| compound | symmetry | system | functional | remark | result |
|---|---|---|---|---|---|
| C4H8Cl2N8Zn | P21/c | at 3 GPa | HSE06+D3(BJ) | doubtful | directional harmonic mean hole mass ⟨1/mh*⟩⁻¹ 6.396 m₀ |
| Pt3RuNi4 | Pmm2 | - | HSE06 | - | magnetization M 0.65 Bohr magnetons per atom |
| C6H14Se5 | C2 | at 3 GPa | HSE06+BSE | - | binding energy Eb of the lowest-energy direct exciton 0.910 eV; energy of the lowest optically active exciton 3.150 eV; BSE refractive index at 589 nm 2.130 |
| alpha-germanium monoselenide | - | uniaxial strain ∥ [010]: +1.5% | r²SCAN | - | CBM effective mass 0.25 m₀ |
| WCo4NiSi9 | R3m | - | r²SCAN | - | density of states N(E) averaged over approximately EF ± 0.4 eV 0.304 states/eV per atom |
| IrNiSi | P4/nmm | P = 3 GPa | BEEF-vdW | - | density of states N(E) averaged over approximately EF ± 0.2 eV 0.806 states/eV per atom |
| CuNb2Se6 | C2/m | - | r2SCAN+rVV10 | - | formation enthalpy -0.70 eV atom⁻¹ |
| C18H16N2O4 | P-1 | (100) in-plane biaxial strain of -1% | rVV10 | - | E(ε) − E(0) 0.097 meV per atom; ⟨σ∥⟩ (tension positive) -0.165 GPa |